[PBEsol] K2Sr2Ge2O7 [P-3, trigonal]: mean electron mass = 0.45 m_e
[PBEsol] BaIn4Bi2 [P42/mnm, tetragonal]: density of states within about 0.4 eV of the Fermi level = 0.482 states/eV per atom
[r2SCAN] Pd7CuAs2 [I4/mmm, tetragonal], Si-for-As substitution, 1 in 6: density of states within about 0.4 eV of the Fermi level = 0.442 states/eV per atom
[r2SCAN] Mg11ZnSc [C2/m]: density of states within about 0.4 eV of the Fermi level = 0.402 states/eV per atom
[v2-sregTM] Ti2NbPd8 (001) [C2/m, monoclinic], 18.0 Å film: work function = 4.11 eV
[PBEsol] Sc2Pd9Te [P4/mmm, tetragonal], Pt-for-Pd substitution (site 4 of 4), 2.78% Pt: density of states within about 0.4 eV of the Fermi level = 0.626 states/eV per atom
[PBEsol] Sn4GeTe5 [I4, tetragonal], In-for-Ge substitution, 1 in 4: calculated gap between filled and empty levels = 0.000 eV
[r2SCAN+SOC] LaPt2PdSi2 (11-20) [P-3m1, trigonal], 10.5 Å film: density of states within about 0.2 eV of the Fermi level = 0.436 states/eV per atom
[WC] CoPt4Pd [P4/mmm, tetragonal]: net moment = 0.49 μB/atom
[PBEsol] Ta2SiGe3 [Amm2, orthorhombic]: density of states within about 0.4 eV of the Fermi level = 0.279 states/eV per atom, highest zone-centre vibration of the computed cell = 294.6 cm⁻¹, energy of mixing from TaGe2 and TaSi2 in the I4/mmm structure = 13.72 meV/atom
[PBEsol] Ga5Al2PAs6 [I-4m2, tetragonal], neutral interstitial P, 28-atom cell, from the pure elements: defect formation energy = 2.67 eV
[LDA] PuP [Fm-3m]: net moment = 2.41 μB/atom; vs experiment: saturation moment per atom = 0.21 μB (NaCl type, extrapolated to 0 K)